{"formula": "Ti2IrO6", "sg": "P21/c", "xc": "SCAN", "density [g/cm³]": 6.77}
{"formula": "YGa3Ge", "sg": "P-1", "xc": "r²SCAN", "density [g/cm³]": 6.25, "energy above competing phases [meV/atom]": 9, "cohesive energy [eV/atom]": 3.76, "states at Fermi level [per eV per atom]": 0.20}
{"formula": "ZrN2O5", "sg": "P-1", "xc": "r2SCAN+rVV10", "density [g/cm³]": 3.13, "energy above competing phases [meV/atom]": 70, "cohesive energy [eV/atom]": 5.22}
{"formula": "sodium ferrite", "sg": "Pna21", "xc": "HSE06", "formation energy [eV/atom]": -1.8, "measured": "formation enthalpy -698.3 kJ/mol (orthorhombic, 298 K)"}